Compound & Symmetry & System & Theory & Mean outward relaxation of the nearest neighbours around the defect [Å] & Maximum displacement of a host atom from its unrelaxed position [Å] \\
\hline
HfCuAl5 & P4/mmm & neutral Hf vacancy, 28-atom cell & r²SCAN & -0.073 & 0.083 \\
Au₄In₃SnSb₄ & Cm & neutral In vacancy (V_In) (next to 4 Au, 3 Sb and 3 Sn), 36-atom cell & r²SCAN & -0.059 & 0.190 \\
In₆N₅As & Cm & neutral In vacancy (V_In) (site 1 of 4), 36-atom cell & r²SCAN & -0.299 & 2.208 \\
Al4N2PAs & R3m & neutral As-on-Al antisite (site 4 of 4), 32-atom cell & r²SCAN & 0.247 & 0.250 \\